Simulation summary

A C atom (bonded to 2 H and 2 C; the lower in binding energy of 2 such) of intact adsorbed BuSH on dried amorphous SiO2, with strained, exposed Si and 1.4 free OH per nm² (coverage 0.69 per nm²) was studied in r²SCAN on r²SCAN+rVV10 geometries (remark: one small patch, and a learned potential made the glass; the surface is metastable, as it has a lower form), where its atoms-in-molecules (AIM) charge on C in the ground state equals 0.15 e, its Bader charge on C in the core-hole state, including the charge of the hole equals -1.05 e and its Bader electrons gained by the adsorbate upon core-hole creation (overestimates the charge transfer) equals 0.07.
Within r²SCAN on r²SCAN+rVV10 geometries, a C atom (bonded to 3 H and Si; one of 2 alike) of intact adsorbed SiMe2(NMe2)2 on Ru(0001) (clean surface) (θ = 0.99 nm⁻²) is found to have an atoms-in-molecules (AIM) charge on C in the ground state of -0.80 e and a max–min spread in initial-state C 1s chemical shifts among like atoms of 0.08 eV.
Within r²SCAN on r²SCAN+rVV10 geometries, a C atom (in C6H17HfN2; bonded to 3 H and C; one of 2 alike) of the adsorbed product of the step O-Hf(NEtMe)3* → O-HfH(NEtMe)2* + MeN=CHMe (earlier: Hf(NEtMe)4 binds at O-H and loses NEtMe as HNEtMe) on OH-terminated m-HfO2(-111) (terminal OH: 2.3 nm⁻², bridging OH: 2.3 nm⁻²) (θ = 0.76 nm⁻²) (remark: the product may have lower forms) is found to have an atoms-in-molecules (AIM) charge on C in the ground state of 0.02 e, a Bader charge on C in the core-hole state, including the charge of the hole of -1.11 e, a Bader electrons gained by the adsorbate upon core-hole creation (overestimates the charge transfer) of 0.11 and a max–min spread in initial-state C 1s chemical shifts among like atoms of 0.18 eV.